Simulation summary

| formula | symmetry | system | functional | remark | formation energy [eV/atom] | lab value |
|---|---|---|---|---|---|---|
| TiNbC$_{2}$ | R$\bar{3}$m | - | revPBE | doubtful: it includes the strain energy of another functional's geometry | -0.77 | - |
| Sr2ZrRuO6 | I4/m | - | DFT (LDA) | doubtful: it includes the strain energy of another functional's geometry | -2.96 | - |
| 4H-SiC | P6$_{3}$mc | starting from P63mc structure 1 | SevenNet-0+D3(BJ) (machine-learned potential) | - | -0.33 | formation enthalpy = -66.6 kJ/mol (4H) |
| Ta2V2CN3 | P-6m2 | - | DFT-PBE | - | -0.83 | - |